InSnS [R-3m, rhombohedral]
functional: HSE06+D3(BJ)
computed bandgap: 0.00 eV

CaNb2S6 [C2/m, monoclinic], -3% uniaxial deformation along [100]
functional: HSE06
computed bandgap: 1.68 eV

ordered Sn2.5Ge0.5N4 [R-3m, rhombohedral]
functional: r2SCAN
computed bandgap: 0.73 eV

SnPb2STe2 [C2/m, monoclinic], C2/m site ordering
functional: HSE12
computed bandgap: 0.53 eV

NaSeO4 [P-1, triclinic]
functional: r2SCAN+rVV10
computed bandgap: 3.99 eV

Sr2CoZnO2S2 [P3m1, trigonal]
functional: HSE06
computed bandgap: 3.15 eV

MgSc2ZrO6 [R3]
functional: DSH
computed bandgap: 7.40 eV

SrNiIn [Pnma]
functional: r2SCAN
computed bandgap: 0.00 eV